DFT results

| Crystal | System | Theory | Remark | Defect formation energy in charge state -2 [eV] |
|---|---|---|---|---|
| zinc on the hafnium site near the interface of a-HfO2 on a-InGaZn4O7 | 4.7 Å into the amorphous HfO2 from interface 1, at a site bonded to 7 O, Fermi level at the VBM of amorphous InGaZn4O7, against hcp Zn and hcp Hf | HISS | one site in one model; its depth differs with its charge; a hybrid's energy for a metal is a doubtful reference; not checked against measurements | 13.48 |